{"formula": "Be3ReO3N2H", "sg": "Pm", "case": "(001) surface", "xc": "r²SCAN+rVV10", "surface energy [J/m2]": 0.63}
{"formula": "Co5BeGa4(001) slab", "sg": "P4/mmm, No. 123", "xc": "DFT-r2SCAN", "surface energy [J/m2]": 2.32}
{"formula": "NaLiHfZr3N6(2-1-13) slab", "sg": "P3112, No. 151", "xc": "DFT-PBEsol", "surface energy [J/m2]": 1.33}
{"formula": "LaPt4Hg(10-12) slab", "sg": "P63mc, No. 186", "xc": "DFT-r2SCAN", "surface energy [J/m2]": 1.26}
{"formula": "PtRuP8F24(001) slab", "sg": "Cmm2, No. 35", "xc": "r²SCAN+rVV10", "surface energy [J/m2]": 0.11}
{"formula": "spinel Y2CdS4(210) slab", "xc": "DFT-r2SCAN", "surface energy [J/m2]": 0.81}
{"formula": "L10 PtZn(001) slab", "xc": "DFT-PBEsol", "surface energy [J/m2]": 1.87}
{"formula": "TaVO4(102) slab", "sg": "P21212, No. 18", "xc": "r²SCAN+rVV10", "surface energy [J/m2]": 1.52}
{"formula": "Ni5AlSi", "sg": "P4/mmm", "case": "(112) surface", "xc": "DFT-r2SCAN", "surface energy [J/m2]": 2.09}
{"formula": "CsCa3O(001) slab", "sg": "P4mm, No. 99", "xc": "DFT-r2SCAN", "surface energy [J/m2]": 0.09}
{"formula": "Ru2Ir2Si3P(20-1) slab", "sg": "P21/c, No. 14", "xc": "DFT-r2SCAN", "surface energy [J/m2]": 1.78}
{"formula": "PbY2O2(001) slab", "sg": "I4/mmm, No. 139", "xc": "DFT-r2SCAN", "surface energy [J/m2]": 1.16}
{"formula": "Ta5B6(081) slab", "sg": "Cmmm, No. 65", "xc": "DFT-r2SCAN", "surface energy [J/m2]": 3.20}
{"formula": "WONH(10-13) slab", "sg": "P3m1, No. 156", "xc": "r²SCAN+rVV10", "remark": "may be polar", "surface energy [J/m2]": 1.92}
{"formula": "Ti4WGe5Sb5(101) slab", "sg": "Fmmm, No. 69", "xc": "DFT-r2SCAN", "surface energy [J/m2]": 0.92}
{"formula": "W3Ru2SiC(100) slab", "sg": "Fd-3m, No. 227", "xc": "DFT-r2SCAN", "surface energy [J/m2]": 2.84}
{"formula": "LaMg2Ni9(10-11) slab", "sg": "R-3m, No. 166", "xc": "DFT-r2SCAN", "surface energy [J/m2]": 1.76}
{"formula": "MgRh2Ge2(0001) slab", "sg": "P-3m1, No. 164", "xc": "DFT-r2SCAN", "surface energy [J/m2]": 0.65}
{"formula": "Tl3ZnCl5", "sg": "I4/mcm", "case": "(100) surface", "xc": "r²SCAN+rVV10", "surface energy [J/m2]": 0.29}
{"formula": "Bi3OTe3(11-22) slab", "sg": "P63/m, No. 176", "xc": "r²SCAN+rVV10", "surface energy [J/m2]": 0.41}
{"formula": "ScTaRe3Al(10-11) slab", "sg": "P63mc, No. 186", "xc": "DFT-r2SCAN", "surface energy [J/m2]": 2.81}
{"formula": "Cs6PtGa4S10(01-1) slab", "sg": "P-1, No. 2", "xc": "DFT-r2SCAN", "surface energy [J/m2]": 0.14}
{"formula": "K2MgGe(100) slab", "sg": "Cmcm, No. 63", "xc": "DFT-r2SCAN", "surface energy [J/m2]": 0.27}
{"formula": "RbGd2CuO4(0001) slab", "sg": "P-3m1, No. 164", "xc": "r²SCAN+U+rVV10", "surface energy [J/m2]": 0.70}
{"formula": "La4Pt6O19(310) slab", "sg": "I23, No. 197", "xc": "DFT-r2SCAN", "surface energy [J/m2]": 1.54}
{"formula": "TaW2Mo(201) slab", "sg": "C2/m, No. 12", "xc": "DFT-r2SCAN", "surface energy [J/m2]": 3.53}
{"formula": "Sc2C (discandium carbide)", "sg": "R-3m, No. 166", "case": "(10-17) slab", "xc": "DFT-r2SCAN", "surface energy [J/m2]": 1.26}
{"formula": "AlSi2As", "sg": "I-42d", "case": "(001) surface", "xc": "DFT-r2SCAN", "surface energy [J/m2]": 0.79}
{"formula": "Sm6ReO12(0001) slab", "sg": "R-3, No. 148", "xc": "DFT-r2SCAN", "surface energy [J/m2]": 0.85}
{"formula": "V2WC3(130) slab", "sg": "Immm, No. 71", "xc": "DFT-r2SCAN", "surface energy [J/m2]": 1.31}
{"formula": "Mg2Zr3N5(013) slab", "sg": "Immm, No. 71", "xc": "DFT-PBEsol", "surface energy [J/m2]": 1.73}
{"formula": "LiCaLaWO6(101) slab", "sg": "P-1, No. 2", "xc": "DFT-r2SCAN", "surface energy [J/m2]": 0.87}